{"compound": "maghrebite (MgAl₂(AsO₄)₂(OH)₂·8H₂O)", "method": "DFT-r2SCAN", "mass density [g/cm3]": 2.55, "E_hull (compound itself excluded from the hull) [meV per atom]": -1, "cohesive energy [eV/atom]": 4.13, "measured": "density 2.46 g/cm³ (maghrebite, triclinic, X-ray density from cell)"}
{"compound": "AlCrO₃", "space_group": "R3̄", "method": "r2SCAN+U", "largest atomic magnetic moment [Bohr magnetons]": 2.41, "spontaneous magnetization [T]": 0.00, "ferromagnetic stabilization energy relative to the lowest competing magnetic order [meV per magnetic atom]": -76}
{"compound": "AgO₆PSc₂", "space_group": "P2/m", "method": "r2SCAN+rVV10", "mass density [g/cm3]": 4.33, "E_hull (compound itself excluded from the hull) [meV per atom]": 113, "cohesive energy [eV/atom]": 6.06}
{"compound": "(215)-oriented Cr₃Mn₂ surface", "space_group": "I4/mmm", "method": "r2SCAN+rVV10", "vacuum work function [eV]": 3.99}
{"compound": "AcFe2Ge2", "space_group": "C2/m", "method": "DFT-r2SCAN", "largest atomic magnetic moment [Bohr magnetons]": 2.74, "spontaneous magnetization [T]": 0.00, "absolute value of the spin polarization at EF [%]": 0.00, "ferromagnetic stabilization energy relative to the lowest competing magnetic order [meV per magnetic atom]": -58}
{"compound": "F₈SrY₂", "space_group": "C2/m", "method": "r2SCAN+rVV10", "atomic volume [Å3/atom]": 13.0}
{"compound": "Co₂Cu₄O₅", "space_group": "Pc", "method": "r2SCAN+U", "largest atomic magnetic moment [Bohr magnetons]": 2.75, "spontaneous magnetization [T]": 0.01, "absolute value of the spin polarization at EF [%]": 58, "ferromagnetic stabilization energy relative to the lowest competing magnetic order [meV per magnetic atom]": -113}
{"compound": "Ba₃K₅Mo₄Nb₄O₂₄", "space_group": "C2", "system": "double counting: following, bands: pbesol, kelvin: 600", "method": "PBEsol+DMFT at 600 K, paramagnetic", "DMFT-calculated electronic gap of the paramagnet [eV]": 0.0, "ratio of the DMFT effective mass to the band mass": 1.61, "DMFT Sommerfeld coefficient Cel/T per formula unit [mJ/(mol K²)]": 75.4, "largest long-lived local moment along one axis in paramagnetic DMFT [Bohr magnetons]": 0.70, "maximum root-mean-square z component of the instantaneous local moment in DMFT [Bohr magnetons]": 1.78}
{"compound": "BiNaO₂", "space_group": "Fdd2", "method": "r2SCAN+rVV10", "mass density [g/cm3]": 7.31, "cohesive energy [eV/atom]": 3.82}
{"compound": "(312)-oriented PbSn₂ surface", "space_group": "C2/m", "method": "DFT-r2SCAN", "vacuum work function [eV]": 3.97}
{"compound": "As4Te4", "space_group": "P21/c", "method": "r2SCAN+rVV10", "atomic volume [Å3/atom]": 30.3}
{"compound": "Ba2V2Se5", "space_group": "P-1", "method": "DFT-r2SCAN", "mass density [g/cm3]": 5.09, "E_hull (compound itself excluded from the hull) [meV per atom]": 62, "cohesive energy [eV/atom]": 4.45, "N(EF) [per eV per atom]": 0.16}